First-principles data

MnPt<sub>2</sub>Cu<sub>6</sub>(100) surface (No. 12), 15.8 Å film; LDA (remark: not the ground state); average DOS within approximately ±0.2 eV of the Fermi level: 0.426 states/eV per atom; electron spin polarization in an energy window around E<sub>F</sub>: -9.07 %; maximum site-projected spin moment: 3.495 μ_B
BaRuIrGe<sub>2</sub>(100) surface (No. 119), 12.8 Å film; r²SCAN+SOC; average DOS within approximately ±0.2 eV of the Fermi level: 0.466 states/eV per atom
Y<sub>2</sub>PdGa<sub>2</sub>(010) surface (No. 12), 4.3 Å film; r²SCAN; average DOS within approximately ±0.2 eV of the Fermi level: 0.817 states/eV per atom
Th<sub>2</sub>Ge (No. 140); r²SCAN; average DOS within approximately ±0.2 eV of the Fermi level: 0.614 states/eV per atom
Y<sub>2</sub>SiSe (No. 141); HISS; average DOS within approximately ±0.2 eV of the Fermi level: 0.082 states/eV per atom
Mn<sub>3</sub>Fe<sub>3</sub>Co (No. 160); optPBE-vdW (remark: not the ground state); average DOS within approximately ±0.2 eV of the Fermi level: 1.520 states/eV per atom; electron spin polarization in an energy window around E<sub>F</sub>: -4.10 %; maximum site-projected spin moment: 0.841 μ_B
TiV<sub>2</sub>C<sub>2</sub>(11-20) surface (No. 166), 10.3 Å film; r²SCAN+D3(BJ); average DOS within approximately ±0.2 eV of the Fermi level: 0.548 states/eV per atom
PtPd<sub>4</sub>(110) surface (No. 87), 13.0 Å film; r²SCAN; average DOS within approximately ±0.2 eV of the Fermi level: 1.896 states/eV per atom
LiMoOsAl(110) surface (No. 216), 4.3 Å film; vdW-DF-cx; average DOS within approximately ±0.2 eV of the Fermi level: 0.991 states/eV per atom
Ra<sub>2</sub>AuO<sub>3</sub>, slab cut parallel to the (001) plane, about 13 Å thick (on the ordered crystal's own axes), with Ca for the outermost Ra; r²SCAN; average DOS within approximately ±0.2 eV of the Fermi level: 0.069 states/eV per atom
Au<sub>3</sub>Sb<sub>2</sub>(010) surface (No. 55), 16.8 Å film; HSE (remark: doubtful); average DOS within approximately ±0.2 eV of the Fermi level: 0.334 states/eV per atom
Pt<sub>3</sub>Ni(110) surface (No. 47), 6.6 Å film; EV93; average DOS within approximately ±0.2 eV of the Fermi level: 1.642 states/eV per atom; electron spin polarization in an energy window around E<sub>F</sub>: -54.41 %; maximum site-projected spin moment: 0.979 μ_B
Y<sub>2</sub>RhZn<sub>6</sub>(11-20) surface (No. 164), 8.4 Å film; LDA; average DOS within approximately ±0.2 eV of the Fermi level: 0.628 states/eV per atom
PdCuGa(100) surface (No. 107), 6.2 Å film; BEEF-vdW; average DOS within approximately ±0.2 eV of the Fermi level: 0.470 states/eV per atom
RhPd<sub>2</sub>In<sub>6</sub>(11-20) surface (No. 164), 4.5 Å film; GGA-PBEsol (remark: doubtful); average DOS within approximately ±0.2 eV of the Fermi level: 0.636 states/eV per atom
ZrMnPt<sub>2</sub>(100) surface (No. 139), 10.0 Å film; r²SCAN; average DOS within approximately ±0.2 eV of the Fermi level: 0.643 states/eV per atom; electron spin polarization in an energy window around E<sub>F</sub>: -12.99 %; maximum site-projected spin moment: 4.560 μ_B
half-Heusler TiNiSb(110) surface, 12.5 Å film; HISS; average DOS within approximately ±0.2 eV of the Fermi level: 0.320 states/eV per atom
TaVWSi6 (Fmm2), (010) surface, 15.8 Å film; GGA-PBEsol; average DOS within approximately ±0.2 eV of the Fermi level: 0.472 states/eV per atom
FeCo<sub>2</sub>Pt<sub>5</sub>Ni<sub>2</sub>(110) surface (No. 10), 4.6 Å film; GGA-PBEsol; average DOS within approximately ±0.2 eV of the Fermi level: 1.245 states/eV per atom; electron spin polarization in an energy window around E<sub>F</sub>: -50.15 %; maximum site-projected spin moment: 3.162 μ_B
TiNb2Mo (F-43m), (110) surface, 9.1 Å film; LDA; average DOS within approximately ±0.2 eV of the Fermi level: 1.337 states/eV per atom
BaMgAu<sub>2</sub>(11-20) surface (No. 166), 14.1 Å film; BEEF-vdW; average DOS within approximately ±0.2 eV of the Fermi level: 0.529 states/eV per atom
BaTeSe(100) surface (No. 44), 8.7 Å film; MS-B86bl; average DOS within approximately ±0.2 eV of the Fermi level: 0.212 states/eV per atom
Zr2WVC4 (R3m), (11-20) surface, 7.9 Å film; HSE; average DOS within approximately ±0.2 eV of the Fermi level: 0.261 states/eV per atom
V<sub>4</sub>Mo<sub>5</sub>(110) surface (No. 12), 11.2 Å film; GGA-PBEsol; average DOS within approximately ±0.2 eV of the Fermi level: 0.842 states/eV per atom
La2InGa (Fm-3m), (110) surface, 13.5 Å film; HSE12; average DOS within approximately ±0.2 eV of the Fermi level: 0.415 states/eV per atom
Ru<sub>4</sub>Rh<sub>5</sub>(100) surface (No. 139), 8.0 Å film; r²SCAN; average DOS within approximately ±0.2 eV of the Fermi level: 1.203 states/eV per atom
PtAu<sub>3</sub>(110) surface (No. 123), 4.1 Å film; TM; average DOS within approximately ±0.2 eV of the Fermi level: 0.664 states/eV per atom
TaRu<sub>3</sub>Co<sub>2</sub>Al<sub>4</sub>(010) surface (No. 38), 8.4 Å film; HSE; average DOS within approximately ±0.2 eV of the Fermi level: 0.328 states/eV per atom; electron spin polarization in an energy window around E<sub>F</sub>: 18.54 %; maximum site-projected spin moment: 1.725 μ_B
Ti<sub>3</sub>MoCu<sub>2</sub>(110) surface (No. 123), 6.7 Å film; r²SCAN; average DOS within approximately ±0.2 eV of the Fermi level: 1.221 states/eV per atom
Mg4PtSi2 (R-3m), (11-20) surface, 6.6 Å film; r²SCAN; average DOS within approximately ±0.2 eV of the Fermi level: 0.392 states/eV per atom
Pt3Cu (R-3m), (10-10) surface, 5.5 Å film; GGA-PBEsol; average DOS within approximately ±0.2 eV of the Fermi level: 1.538 states/eV per atom
Pd<sub>5</sub>Ni(10-10) surface (No. 155), 8.1 Å film; HSE; average DOS within approximately ±0.2 eV of the Fermi level: 0.425 states/eV per atom; electron spin polarization in an energy window around E<sub>F</sub>: -45.74 %; maximum site-projected spin moment: 1.585 μ_B